First-principles data

Mn2Fe2Co3 [Cm] by DFT-PBEsol => density of states within about 0.2 eV of the Fermi energy 1.377 states/eV per atom, spin polarization ratio near the Fermi energy 4.73 %, highest spin magnetic moment among all atomic sites 2.277 Bohr magnetons
IrCoAl2 [P4/mmm], on the lattice of IrCoGa2 by r²SCAN+SOC => density of states within about 0.2 eV of the Fermi energy 0.254 states/eV per atom, highest spin magnetic moment among all atomic sites 0.670 Bohr magnetons, largest orbital moment magnitude on any atom 0.019 Bohr magnetons
W2N [P-31m] by r²SCAN+rVV10 => density of states within about 0.2 eV of the Fermi energy 0.520 states/eV per atom
NbMoNi2Co4 [Cmmm], on the lattice of NbMoIr2Co4 by DFT-PBEsol (remark: doubtful: the average over energy may be far from the value at the Fermi level itself, and can even change the other way) => density of states within about 0.2 eV of the Fermi energy 0.826 states/eV per atom
TbPtBi [F-43m], on the lattice of TbPtSb by PBEsol+U+SOC => density of states within about 0.2 eV of the Fermi energy 0.029 states/eV per atom, highest spin magnetic moment among all atomic sites 5.875 Bohr magnetons, largest orbital moment magnitude on any atom 1.427 Bohr magnetons
Co3Zn2Ge [P-3m1] by DFT (LDA) => density of states within about 0.2 eV of the Fermi energy 0.423 states/eV per atom
TiNb2Mn3 [P4/mmm], +3.6% uniaxial strain along [001] by LDA+SOC (remark: doubtful: the average over energy may be far from the value at the Fermi level itself, and can even change the other way) => density of states within about 0.2 eV of the Fermi energy 0.793 states/eV per atom
CoAgAl2 [Fm-3m], at 10 GPa by AM05 => density of states within about 0.2 eV of the Fermi energy 0.533 states/eV per atom, Fermi-surface average of vF 5.533 10⁵ m/s
Pb2PtO2F2 [I4/mmm] by DFT-PBEsol => density of states within about 0.2 eV of the Fermi energy 0.371 states/eV per atom
RhSn [P213] by DFT-HSE06 => density of states within about 0.2 eV of the Fermi energy 0.177 states/eV per atom
Co3Ir2Si5 [C2/m] by DFT-PBEsol => density of states within about 0.2 eV of the Fermi energy 0.516 states/eV per atom
SnHfMoSe6 [P3m1] by optB88-vdW => density of states within about 0.2 eV of the Fermi energy 0.257 states/eV per atom